Simulation summary

Compound  Space group  System  Method  Remark  ²⁷Al quadrupolar coupling constant [MHz]  Spin density integrated over the atom's Voronoi cell [electrons]
corundum (Al<sub>2</sub>O<sub>3</sub>)  -  Rh interstitial, charge 0, spin 1/2, about C1 symmetry, nucleus: Al with 5 O at 1.80 to 1.98 Å, 2.42 Å from the atom with the most spin  DD-PBE0 on HSE06 geometries  -  5.30  -0.010
AlN (aluminum nitride)  -  Fe-on-Al substitution, charge +1, spin 2, about C3v symmetry, nucleus: Al with 4 N at 1.87 to 1.95 Å, 3.12 Å from the atom with the most spin, mean of 3 alike  DD-PBE0 on HSE06 geometries  -  6.65  0.008
ordered Hf<sub>0.5</sub>Zr<sub>0.5</sub>O<sub>2</sub>  Pc  Al-on-Hf substitution next to a Sc-on-Hf substitution, polar orthorhombic phase, Hf and Zr in alternate (001) planes, charge -1, spin 1/2, about C1 symmetry, nucleus: Al with 6 O at 1.91 to 2.01 Å, part of the defect, 1.91 Å from the atom with the most spin  r2SCAN on HSE06 geometries  this charge is never the stable one  -3.78  -0.009